{"formula": "ZrSi2", "sg": "Cmcm", "case": "(010) surface, C49 structure, axes c < a < b, 22.3 Å slab, with a stepped cut in a cell of 3.67 × 7.37 Å, on one of the slab's two faces, for the outermost Si atom", "xc": "r2SCAN", "net Bader charge, the lower of its 2 different values [e]": -0.64, "Bader atomic charge (maximum of 2 unique values) [e]": -0.44, "smaller of the 2 distinct shortest Si–Si distances [Å]": 2.295, "nearest-neighbor Si–Si bond length, maximum of 2 distinct values [Å]": 2.309}
{"formula": "Zn", "sg": "P63/mmc", "case": "(11-20) surface, 15.7 Å slab, with a stepped cut in a cell of 4.52 × 9.84 Å, for the outermost Zn atom", "xc": "r2SCAN", "remark": "may depend on the slab's thickness", "partial charge from Bader analysis [e]": -0.01, "closest Zn–Zn separation [Å]": 2.557}
{"formula": "TiB2", "sg": "P6/mmm", "case": "(10-10) surface, AlB2-type structure, 15.7 Å slab, with a stepped cut in a cell of 3.02 × 6.45 Å, for the B atom 0.76 Å below the outermost atom", "xc": "r2SCAN", "remark": "r2SCAN probably overstates the clean faces' magnetism", "partial charge from Bader analysis [e]": -0.80, "closest B–B separation [Å]": 1.716}
{"formula": "SiO2(01-11) surface", "sg": "P3121, trigonal", "case": "α-quartz, stepped cut, 16.7 Å-thick slab, 7.31 × 9.83 Å (110°) surface cell, on one face of two, Si atom 1.15 Å deeper than the top atom", "xc": "r2SCAN", "remark": "the slab may have begun to change phase, so it may depend on the thickness; the clean faces are a reconstruction, which may need heat to form; may depend on the slab's thickness; the indices depend on the axes' setting, which may be turned 180° about c from the usual one", "partial charge from Bader analysis [e]": 3.23, "nearest Si–O separation [Å]": 1.602}